Computed values

- amorphous In-Zn-O with In:Zn = 5:1, Zn atom (bonded to 4 O; to 5 O without the defect; 3.16 Å from the defect) at an O vacancy holding one H (charge -1; as H on metal; the missing O was bonded to 4 In; nearest metals In at 2.0 Å, In at 2.2 Å, In at 2.3 Å, In at 2.4 Å and Zn at 3.3 Å): DFT-r2SCAN (remark: not checked against measurements; a learned potential made the glass; it may ionize in a larger cell; metals trap two of the electrons, and in HSE06 such forms are almost never as stable as charge +1; without the cell's charged background, about 0.2 eV higher per unit of positive charge; with the core hole its sign may differ) initial-state Zn 1s binding-energy shift (relative to its element's mean in the defect-free film) 0.29 eV, initial-state Zn 1s binding-energy shift (relative to the same atom without the defect) 0.04 eV